Q: What does r²SCAN give for Co_Pd in PdIn [Pm3̄m, cubic] (on 1 of 16 sublattice sites)?
A: The density of states N(E) averaged over approximately EF ± 0.4 eV is 0.330 states/eV per atom, the DOS spin polarization near EF is -4.72 %, the net spin magnetization integrated over the cell is 1.475 μB and the largest single-site spin moment (m_max) is 1.706 μB.

Task: estimate the PBEsol result for Sb_Ge in inverse Heusler Mn₂CoGe [F4̄3m, cubic] (on 1 of 8 sublattice sites) (remark: doubtful).
Answer: density of states N(E) averaged over approximately EF ± 0.4 eV 0.770 states/eV per atom, DOS spin polarization near EF 65.94 %, net spin magnetization integrated over the cell 25.01 μB and largest single-site spin moment (m_max) 2.699 μB